Simulation summary

Crystal & Symmetry & Case & Method & Remark & Highest zone-center phonon frequency [cm⁻¹] \\
\hline
NiVO4 & C2/m & - & MACE-MPA-0 (machine-learned potential) & without LO-TO splitting & 961 \\
orthorhombic Cs₂Ag₂NiPdSe₄ & Pmm2 & - & PET-OMat-S (machine-learned potential) & without LO-TO splitting & 255 \\
normal spinel Mg₂SnO₄ & - & - & PBEsol & without LO-TO splitting & 700 \\
orthorhombic MnRhNiZn & Pmmm & - & SevenNet-0 (machine-learned potential) & without LO-TO splitting & 244 \\
B2 ZrRh & - & - & PBEsol & without LO-TO splitting & 164 \\
tetragonal TiTa₄Re₅ & P4/mmm & - & HSE06 & without LO-TO splitting & 338 \\
tetragonal Sc₂W & I4/mmm & - & PET-MAD-S 1.6 (machine-learned potential) & without LO-TO splitting & 261 \\
tetragonal Ti₂Rh₂Co₂ZnAl & P4̄m2 & - & PBEsol & without LO-TO splitting & 361 \\
triclinic Mg₃ZnIn₂P₂N₈ & P1 & - & PBEsol & without LO-TO splitting & 904 \\
tetragonal Ga₃SbAs₂ & I4̄m2 & - & PBEsol+D3 & without LO-TO splitting & 259 \\
MnIr2Sn & Fm-3m & - & r²SCAN & without LO-TO splitting & 223 \\
orthorhombic Cu₄Hg₂SnGeSe₈ & Amm2 & - & MACE-MPA-0 (machine-learned potential) & without LO-TO splitting & 226 \\
trigonal Ca₂In₆Cd & P3̄m1 & - & r²SCAN & without LO-TO splitting & 164 \\
Na2UO4 & Pbam & +1.5% shear strain between [010] and [100] & PBEsol & without LO-TO splitting & 747 \\
tetragonal K₂HgTiSe₄ & I4̄2m & - & PBEsol & without LO-TO splitting & 312 \\
trigonal Hg₂Cd₄S₃Se₃ & P3m1 & - & Stillinger-Weber (force field) & without LO-TO splitting & 364 \\
UPt2In & Fm-3m & - & PBEsol & not the ground state; without LO-TO splitting & 133 \\
tetragonal Mg₄GaIn₅ & P4/mmm & - & SevenNet-0 (machine-learned potential) & without LO-TO splitting & 165 \\
orthorhombic NbV₂Si₆ & C222 & - & PET-OMat-S (machine-learned potential) & without LO-TO splitting & 422 \\
USn & R-3m & +2.4% uniaxial strain along [0001], other dimensions held & r²SCAN & doubtful; without LO-TO splitting & 133 \\
cubic Pt₇Al & Fm3̄m & - & PET-OMAD-S (machine-learned potential) & without LO-TO splitting & 207 \\
tetragonal Ta₄Os & I4/m & - & PBEsol & without LO-TO splitting & 199 \\
tetragonal CoPtNi₂ & I4̄m2 & - & PET-OMat-S (machine-learned potential) & without LO-TO splitting & 241 \\
hexagonal Nb₄B₂GeSe & P6̄m2 & - & MACE-MPA-0 (machine-learned potential) & without LO-TO splitting & 441 \\
hexagonal HfB₂ & - & +3% uniaxial strain along [0001], other dimensions held & AM05 & without LO-TO splitting & 839 \\
cubic Sc₂GeSe₄ & Fd3̄m & - & SevenNet-0 (machine-learned potential) & without LO-TO splitting & 214 \\
tetragonal V₂Co & I4/mcm & - & SevenNet-0 (machine-learned potential) & without LO-TO splitting & 352 \\
tetragonal Ni₁₂InSi₃ & P4/mmm & - & PBEsol & without LO-TO splitting & 334 \\
orthorhombic YScGaN₃ & Imm2 & - & PET-OMAD-S+D3(BJ) (machine-learned potential) & without LO-TO splitting & 596 \\
trigonal Co₂Cu₃In₅ & P3m1 & - & PET-OMat-S (machine-learned potential) & without LO-TO splitting & 235 \\
orthorhombic SrPdNiAl₅ & Imm2 & - & PET-OMat-S (machine-learned potential) & without LO-TO splitting & 412 \\
orthorhombic Si₂GeSn & Pmm2 & +4.5% biaxial strain in the (001) plane, other dimensions held & PBEsol & without LO-TO splitting & 382 \\